Simulation summary

Calculations on the NaSmTe2(11-20) surface (R-3m) (d_slab = 4.5 Å) with PBEsol yield a density of states within about 0.2 eV of the Fermi level of 2.276 states/eV per atom, a spin polarisation near the Fermi level of 95.86 % and a largest spin moment on one atom of 5.450 μB.